| Compound | Symmetry | Method | Smallest silicon–silicon separation d$_{min}$ [Å] | Minimum manganese–silicon bond distance d$_{min}$ [Å] | Minimum niobium–silicon bond distance d$_{min}$ [Å] |
|---|---|---|---|---|---|
| tetragonal MnNb$_2$Si$_2$ | P4/mbm, No. 127 | r2SCAN | 2.37 | 2.55 | 2.55 |